Simulation summary

Rb2CuCl7 (space group I4/mmm) was studied in r2SCAN+rVV10, where its average Bader volume of Rb equals 29.9 Å³, its average Bader volume of Cu equals 10.0 Å³ and its average Bader volume of Cl equals 28.7 Å³.
La5Pd5Cu2 (space group C2/m) was studied in r2SCAN meta-GGA, where its 400–700 nm absorption cross section per volume of a sphere in water in the small-particle limit equals 19 μm²/μm³ and its 700–1350 nm absorption cross section per volume of a sphere in water in the small-particle limit equals 6.7 μm²/μm³.